DFT results

r2SCAN predicts that Ti4Al3 (space group P6/mmm) has a Ti 3d PDOS at EF (states/eV/Ti atom) of 0.75 and an Al 3p PDOS at EF (states/eV/Al atom) of 0.096. r2SCAN predicts that Ti3Cu2Zn3 (space group Immm) has a volume of 14.3 Å³/atom. r2SCAN predicts that LaPd2In5 (space group Immm, orthorhombic) has a volume of 23.0 Å³/atom. r2SCAN predicts that TiTaB (space group Cmcm) has a bare plasma frequency ωpl of 4.29 eV, an RMS Fermi velocity of 4.41 ×10⁵ m/s, a ρ0λ product of 12.4 ×10⁻¹⁶ Ω m², a smallest intraband plasma frequency of 3.04 eV, a max. plasma freq. of 5.36 eV and a resistivity scaling figure of merit ρλ for the best axis of 8.23 ×10⁻¹⁶ Ω m². r2SCAN gives InTaSe2 (space group P-6m2, hexagonal) an unscreened Drude plasma frequency ħω_p of 2.48 eV, a smallest principal Drude plasma energy ħω_p of 2.33 eV, a position of the lowest plasmon resonance of 18.86 eV, a solar absorptance of an opaque sample of 57 %, a visible light transmission (VLT) through a 10 nm film of 45 % and a hyperbolic window width of 0.00 eV. r²SCAN+U shifted to the HSE06 gap predicts that Ra2GdMoO6 (space group I4/mmm, tetragonal) has an ordinary index no at 589 nm (E ⊥ c) of 2.30 and a RI at 589 nm (along c) of 2.35. r²SCAN+rVV10 shifted to the HSE06 gap gives PbSbS2Cl (space group P21/m) a refractive index (589 nm, nearly ⊥ bc plane) of 2.69, a principal refractive index at 589 nm (axis inclined 4° to c) of 3.15 and a refractive index n along [010] at λ = 589 nm of 4.72. r2SCAN gives Ag4AuZn3 (space group Pmm2, orthorhombic) an absorptive part of the interband relative permittivity at 3 eV of 7.6 and an absorptive part of the interband relative permittivity at 5 eV of 3.6.